Calculated properties

| Compound | Symmetry | System | Functional | Remark | Result |
|---|---|---|---|---|---|
| α-quartz SiO2 | P3221 | C on Si's site next to Zr on Si's site, charge +1, spin 1/2, about C1 symmetry, nucleus: O with 1 Si at 1.68 Å, with the most spin | PBEsol on HSE06 geometries | - | isotropic ¹⁷O hyperfine coupling a -23.6 MHz; axial ¹⁷O hyperfine coupling b (A∥ = a + 2b) -114 MHz; quadrupole coupling eQVzz/h of ¹⁷O -12.8 MHz; net spin on the atom (in its Voronoi cell) 0.784 electrons |
| theta-Al2O3 | C2/m | Hf on Al's site next to interstitial H, charge -1, spin 1/2, on the Al site with 6 O at a mean 1.93 Å, about Cs symmetry, nucleus: O with 3 Al at 1.77 to 1.82 Å, 3.48 Å from the atom with the most spin | HSE06 | - | isotropic ¹⁷O hyperfine coupling a -68.6 MHz; axial ¹⁷O hyperfine coupling b (A∥ = a + 2b) -7.98 MHz; quadrupole coupling eQVzz/h of ¹⁷O 3.60 MHz; field-gradient asymmetry η 0.09; net spin on the atom (in its Voronoi cell) 0.054 electrons; net s spin on the atom (in its PAW sphere) 0.008 electrons |
| monoclinic zirconia | - | Al_Zr-v_O pair, charge 0, spin 1/2, on the O site with 3 Zr at a mean 2.09 Å, about C1 symmetry, nucleus: O with 1 Al at 1.92 Å and 2 Zr at 2.04 to 2.07 Å, 3.7 Å from the atom with the most spin | r²SCAN on HSE06 geometries | in a test radical the isotropic part was over 25% off the all-electron value | isotropic ¹⁷O hyperfine coupling a -13.5 MHz; axial ¹⁷O hyperfine coupling b (A∥ = a + 2b) -2.49 MHz |
| zircon-type hafnium silicate | - | Si_Hf-Si_Hf pair, charge -1, spin 1/2, about C1 symmetry, nucleus: O with 2 Si at 1.60 to 1.63 Å, 2.75 Å from the atom with the most spin | r²SCAN on HSE06 geometries | this charge is never the stable one; in a test radical the isotropic part was over 25% off the all-electron value | isotropic ¹⁷O hyperfine coupling a -72.5 MHz; axial ¹⁷O hyperfine coupling b (A∥ = a + 2b) -6.87 MHz |
| hexagonal lanthanum oxide | P-3m1 | Sb_La center, charge +1, spin 1/2, about C3v symmetry, nucleus: O with 4 La at 2.35 to 2.48 Å, 3.99 Å from the atom with the most spin | r²SCAN on HSE06 geometries | this charge is never the stable one; in a test radical the isotropic part was over 25% off the all-electron value | isotropic ¹⁷O hyperfine coupling a -2.16 MHz; axial ¹⁷O hyperfine coupling b (A∥ = a + 2b) -1.39 MHz |
| monoclinic hafnium oxide | - | S_O-Sr_Hf pair, charge +1, spin 1/2, on the O site with 3 Hf at a mean 2.08 Å, about C1 symmetry, nucleus: O with 1 S at 1.66 Å, 2 Hf at 2.19 to 2.25 Å and 1 Sr at 2.46 Å, 1.66 Å from the atom with the most spin | DD-PBE0 on HSE06 geometries | this charge is never the stable one | isotropic ¹⁷O hyperfine coupling a -23.0 MHz; axial ¹⁷O hyperfine coupling b (A∥ = a + 2b) -24.8 MHz; quadrupole coupling eQVzz/h of ¹⁷O -8.01 MHz; net spin on the atom (in its Voronoi cell) 0.137 electrons |
| cubic yttrium oxide | Ia-3 | Si_Y center, charge 0, spin 1/2, on the Y site with 6 O at a mean 2.28 Å, about C1 symmetry, nucleus: O with 1 Si at 1.66 Å and 3 Y at 2.52 to 2.75 Å, 2.65 Å from the atom with the most spin | HSE06 | this charge is never the stable one | isotropic ¹⁷O hyperfine coupling a -36.5 MHz; axial ¹⁷O hyperfine coupling b (A∥ = a + 2b) -1.81 MHz; quadrupole coupling eQVzz/h of ¹⁷O -4.13 MHz; field-gradient asymmetry η 0.32; net spin on the atom (in its Voronoi cell) 0.052 electrons; net s spin on the atom (in its PAW sphere) 0.004 electrons |
| HZO | Pc | W_Hf-v_Zr pair, polar orthorhombic phase, Hf and Zr in alternate (001) planes, charge -1, spin 1/2, about C1 symmetry, nucleus: O with 2 Hf at 2.16 to 2.29 Å, 2 Zr at 2.18 to 2.27 Å and 1 O at 2.22 Å, 2.22 Å from the atom with the most spin | PBEsol on HSE06 geometries | this charge is never the stable one | isotropic ¹⁷O hyperfine coupling a -37.6 MHz; axial ¹⁷O hyperfine coupling b (A∥ = a + 2b) -32.6 MHz; quadrupole coupling eQVzz/h of ¹⁷O -2.96 MHz; net spin on the atom (in its Voronoi cell) 0.204 electrons |
| beta-Ga2O3 | C2/m | Be on Ga's site next to Li on Ga's site, charge -2, spin 1/2, on the Ga site with 4 O at a mean 1.84 Å and the Ga site with 6 O at a mean 2.00 Å, about C1 symmetry, nucleus: O with 3 Ga at 1.86 to 1.95 Å, 2.67 Å from the atom with the most spin | HSE06 | - | isotropic ¹⁷O hyperfine coupling a -13.9 MHz; axial ¹⁷O hyperfine coupling b (A∥ = a + 2b) -10.5 MHz; quadrupole coupling eQVzz/h of ¹⁷O 5.23 MHz; field-gradient asymmetry η 0.06; net spin on the atom (in its Voronoi cell) 0.056 electrons; net s spin on the atom (in its PAW sphere) 0.002 electrons |
| B4 zinc oxide | - | N_O-S_O pair, charge +2, spin 1/2, about C1 symmetry, nucleus: O with 4 Zn at 1.96 to 1.99 Å, 3.05 Å from the atom with the most spin | PBEsol on HSE06 geometries | - | isotropic ¹⁷O hyperfine coupling a -6.26 MHz; axial ¹⁷O hyperfine coupling b (A∥ = a + 2b) -5.31 MHz; quadrupole coupling eQVzz/h of ¹⁷O -0.48 MHz; net spin on the atom (in its Voronoi cell) 0.033 electrons |
| rutile titanium dioxide | P4_2/mnm | Y_Ti center, charge 0, spin 1/2, about C1 symmetry, nucleus: O with 3 Ti at 1.94 to 2.00 Å, 2.76 Å from the atom with the most spin | PBEsol on HSE06 geometries | - | isotropic ¹⁷O hyperfine coupling a -2.89 MHz; axial ¹⁷O hyperfine coupling b (A∥ = a + 2b) -4.79 MHz; net spin on the atom (in its Voronoi cell) 0.029 electrons |
| wurtzite gallium nitride | - | Fe_Ga-O_N pair, charge +1, spin 5/2, about Cs symmetry, nucleus: O with 3 Ga at 2.02 to 2.04 Å and 1 Fe at 2.03 Å, part of the defect, 2.03 Å from the atom with the most spin | r²SCAN on HSE06 geometries | in a test radical the isotropic part was over 25% off the all-electron value | isotropic ¹⁷O hyperfine coupling a -12.3 MHz; axial ¹⁷O hyperfine coupling b (A∥ = a + 2b) -2.22 MHz |
| ZrSiO4 | I41/amd | Al on Si's site next to Y on Zr's site, charge -1, spin 1/2, about Cs symmetry, nucleus: O with 1 Al at 1.80 Å, 1 Zr at 2.28 Å and 1 Y at 2.30 Å, with the most spin | PBEsol on HSE06 geometries | - | isotropic ¹⁷O hyperfine coupling a -18.4 MHz; axial ¹⁷O hyperfine coupling b (A∥ = a + 2b) -80.2 MHz; quadrupole coupling eQVzz/h of ¹⁷O -8.69 MHz; net spin on the atom (in its Voronoi cell) 0.554 electrons |
| rock-salt magnesium oxide | - | Li_Mg-N_O pair, charge 0, spin 1, about C2v symmetry, nucleus: O with 6 Mg at 2.09 to 2.14 Å, 2.92 Å from the atom with the most spin, mean of 2 alike | DD-PBE0 on HSE06 geometries | - | isotropic ¹⁷O hyperfine coupling a -4.62 MHz; axial ¹⁷O hyperfine coupling b (A∥ = a + 2b) -4.11 MHz; quadrupole coupling eQVzz/h of ¹⁷O -0.96 MHz; net spin on the atom (in its Voronoi cell) 0.043 electrons |